formula & space group & system & functional & remark & substitution energy [eV] \\
\hline
GeSiO4 & I41md & Ga substituting for Ge, 1 in 6 & DFT-PBEsol & - & 1.3 \\
rhombohedral ZnSiSb2 & #160 & gallium substitutional on zinc (Ga_Zn), substitution level 1/7 & r2SCAN+SOC & doubtful: it includes the strain energy of another functional's geometry & 0.0 \\
rhombohedral ordered In1.5Al0.5O3 & #146 & zinc substitutional on aluminum (Zn_Al), substitution level 1/4 & DFT-PBE & - & 5.7 \\
double perovskite Ba2ScNbO6 & - & lanthanum substitutional on barium (La_Ba), substitution level 1/6 & MACE-MPA-0 (machine-learned potential) & - & -1.1 \\